DFT results

When the intrinsic-type stacking fault on the (111) plane of Ga1 P1 [F4̄3m, No. 216] (3% compressive strain normal to the plane, including the work done against the constant normal stress) is calculated with LDA on r2SCAN geometries (remark: not checked against measurements), the planar fault energy is 63.2 mJ/m².